DFT results

With DFT-PBEsol, we obtain for V3Si2 in P4/mbm, tetragonal a min. optical phonon freq. at Γ (imag. as negative) of 91.71 1/cm, a basal-plane ρe-ph at 300 K of 57.95 μΩ cm, a c-axis ρe-ph at 300 K of 117.8 μΩ cm, a λ of 0.755 and an electron mean free path at 300 K of 1.758 nm.
With DFT-PBEsol, we obtain for NaSbSe2 in R-3m, rhombohedral (-0.75% isotropic strain within the (11-20) plane) a min. optical phonon freq. at Γ (imag. as negative) of 75.18 1/cm.
With MACE-MPA-0 (machine-learned potential), we obtain for WCuAl2 in I4/mmm, tetragonal a min. optical phonon freq. at Γ (imag. as negative) of 61.33 1/cm.
Calculations on SiSe2 in Ibam, orthorhombic (under 6 GPa) with rVV10 yield a min. optical phonon freq. at Γ (imag. as negative) of 93.25 1/cm.
Calculations on HfTa4NbC6 in P3m1, trigonal with DFT-PBEsol yield a min. optical phonon freq. at Γ (imag. as negative) of 82.69 1/cm, a basal-plane ρe-ph at 300 K of 20.43 μΩ cm, a c-axis ρe-ph at 300 K of 25.40 μΩ cm, a λ of 0.660 and an electron mean free path at 300 K of 4.758 nm.
With DFT (r2SCAN), we obtain for SnGe4Se4Te in R3m (-1.5% biaxial strain in the (0001) plane) a min. optical phonon freq. at Γ (imag. as negative) of 31.56 1/cm.
With SevenNet-l3i5 (machine-learned potential), we obtain for MoSiC2 in P63mc, hexagonal a min. optical phonon freq. at Γ (imag. as negative) of 52.87 1/cm.
With PET-OMat-S (machine-learned potential), we obtain for IrPt2Fe in Pmmm, orthorhombic (remark: not the ground state) a min. optical phonon freq. at Γ (imag. as negative) of 87.37 1/cm.